Mn2Ni3AlS8 (#166) by PBEsol => formation energy -0.6 eV atom⁻¹
V2Cu (#69), (001) biaxial strain, ε_∥ = +2.4%, ε_⊥ = 0 by TPSS => calculated VBM–CBM gap 0.0 eV
IrO2 (#136), +4.5% shear deformation between [110] and [001] by r2SCAN+rVV10 => calculated VBM–CBM gap 0.0 eV; vs experimental value: unstrained IrO2 (rutile, P42/mnm): band gap 0 eV (metallic, no gap)
SrReF6 (#166) by HSE06 => net spin moment 0.4 μB per atom
CoTeO (P4/nmm) by r2SCAN => V/N 18 Å3/atom
Hf2Pt2Co2ZnGa (#115), under uniaxial strain of +2.25% in the [110] direction by MACE-MPA-0 (machine-learned potential) => V/N 15 Å3/atom
HfSe2 (#194) by LDA => V/N 23 Å3/atom
HfO2 (#60), under uniaxial strain of +0.75% in the [001] direction by HSE06 => unit cell dimension a 4.854 angstrom, lattice parameter b 5.715 angstrom, unit cell dimension c 5.245 angstrom, D_calc 9.609 g/cm3, mean nearest-neighbour (NN) spacing 2.034 angstrom, d_min(Hf–first shell) 2.034 angstrom; vs experimental value: unstrained HfO2 (tetragonal, P42/nmc): density 10 g/cm³
MoFe4Au (#216), biaxially strained by -1% in the (001) plane by TM (remark: doubtful) => net spin moment 1.1 μB per atom
In3GaS4Te2 (#8) by r2SCAN => formation energy -0.6 eV atom⁻¹
Cu2CdSiTe4 (#39) by PBEsol => D(E) averaged from about 0.4 eV below to about 0.4 eV above E_F 0.258 states/eV per atom, G_VRH 17.45 GPa, Hill-averaged Young's modulus 47.14 GPa, Poisson's ratio (Voigt–Reuss–Hill average) 0.350, polycrystalline longitudinal elastic wave velocity v_l 3.594 km s⁻¹, transverse elastic wave velocity in the polycrystal 1.724 km s⁻¹
Pd2CuGe (#59) by r2SCAN => V/N 14 Å3/atom